crystal & symmetry & system & method & remark & isotropic ⁶⁹Ga hyperfine coupling a [MHz] & axial ⁶⁹Ga hyperfine coupling b (A∥ = a + 2b) [MHz] \\
\hline
wurtzite GaN & P63mc & B on Ga's site next to Zn on Ga's site, charge 0, spin 1/2, about C1 symmetry, nucleus: Ga with 4 N at 1.94 to 1.96 Å, 3.5 Å from the atom with the most spin & PBEsol on HSE06 geometries & the isotropic part lacks core polarization & -16.5 & 0.55 \\